Task: estimate the PBEsol result for cobalt monoboride [Pnma].
Answer: frequency of the lowest Γ-point optical mode (negative values denote imaginary frequencies) 207.1 cm⁻¹

Task: estimate the MACE-MPA-0 (machine-learned potential) result for manganese zinc carbide (Mn3ZnC) [Pm-3m] (-2.4% (110) biaxial strain).
Answer: frequency of the lowest Γ-point optical mode (negative values denote imaginary frequencies) 121.8 cm⁻¹

Q: What does vdW-DF3-opt1 give for pyrite-type silicon(IV) oxide [Pa-3] (pressurized to 1.5 GPa)?
A: The frequency of the lowest Γ-point optical mode (negative values denote imaginary frequencies) is 325.6 cm⁻¹.

Q: What does PBEsol give for sodium gold sulfide (NaAuS2) [Pmmm]?
A: The frequency of the lowest Γ-point optical mode (negative values denote imaginary frequencies) is 46.79 cm⁻¹.

Q: What does MACE-MPA-0 (machine-learned potential) give for HfMnRu2 [P4/mmm] (on the lattice of NbMnRu2)?
A: The frequency of the lowest Γ-point optical mode (negative values denote imaginary frequencies) is 129.9 cm⁻¹.

Task: estimate the PET-OMat-S (machine-learned potential) result for silver aluminum boride (AgAl2B6) [P6/mmm].
Answer: frequency of the lowest Γ-point optical mode (negative values denote imaginary frequencies) 163.8 cm⁻¹

Q: What does rVV10 give for BiAsS [C2/m] (pressurized to 1 GPa)?
A: The frequency of the lowest Γ-point optical mode (negative values denote imaginary frequencies) is -39.91 cm⁻¹.

Q: What does MACE-MPA-0 (machine-learned potential) give for SnTiSiGeO7 [P1]?
A: The frequency of the lowest Γ-point optical mode (negative values denote imaginary frequencies) is 77.36 cm⁻¹.

Q: What does PBEsol give for FeRu3Ga12 [Amm2] (+3.6% biaxial strain in the (001) plane)?
A: The frequency of the lowest Γ-point optical mode (negative values denote imaginary frequencies) is 57.98 cm⁻¹.

Task: estimate the PBEsol result for 33R-carborundum [R3m] (-1.5% (0001) biaxial strain).
Answer: frequency of the lowest Γ-point optical mode (negative values denote imaginary frequencies) 81.66 cm⁻¹, orientationally averaged electronic relative permittivity εr,∞ 7.131, long-wavelength refractive index n∞ averaged over polarisation directions 2.670 and birefringence Δn (ne − no) 0.074
In the lab, unstrained SiC (3C, F-43m) shows an electronic permittivity of 6.52 (index squared extrapolated to zero photon energy, refractive index extrapolation). In the lab, unstrained SiC (moissanite, P63mc) shows a size of the birefringence of 0.043 (synthetic). In the lab, unstrained SiC (phase not stated) shows a refractive index of 2.654.

Task: estimate the r²SCAN result for polar orthorhombic zirconium(IV) oxide.
Answer: frequency of the lowest Γ-point optical mode (negative values denote imaginary frequencies) 121.3 cm⁻¹, lattice thermal conductivity (κxx + κyy + κzz)/3 at 300 K 8.852 W m⁻¹ K⁻¹ and average κL at 300 K (isotopically pure) 8.928 W m⁻¹ K⁻¹
Experiment gives ZrO2 (phase not stated) a thermal conductivity of 1.97 W/(m K) (crucible material).

Task: estimate the HISS result for cesium sodium scandium chloride (CsNa2ScCl6) [R3].
Answer: frequency of the lowest Γ-point optical mode (negative values denote imaginary frequencies) 31.68 cm⁻¹

Q: What does MACE-MPA-0 (machine-learned potential) give for intermetallic Mn2RuAl3 [P4/mmm]?
A: The frequency of the lowest Γ-point optical mode (negative values denote imaginary frequencies) is 121.1 cm⁻¹.

Q: What does HSE06 give for intermetallic TiPtCuIn [F-43m] (lattice fixed to that of TiNiCuIn)?
A: The frequency of the lowest Γ-point optical mode (negative values denote imaginary frequencies) is 131.5 cm⁻¹.

Task: estimate the PET-OMAD-S (machine-learned potential) result for beta-dimagnesium silicide (+1.5% (110) biaxial strain).
Answer: frequency of the lowest Γ-point optical mode (negative values denote imaginary frequencies) 243.5 cm⁻¹

Q: What does PBEsol give for calcium ferrite-type CaAl2O4?
A: The frequency of the lowest Γ-point optical mode (negative values denote imaginary frequencies) is 143.2 cm⁻¹, the orientationally averaged electronic relative permittivity εr,∞ is 3.604 and the long-wavelength refractive index n∞ averaged over polarisation directions is 1.898.
Experiment gives CaAl2O4 (P21/c) a refractive index of 1.643 (at 589 nm).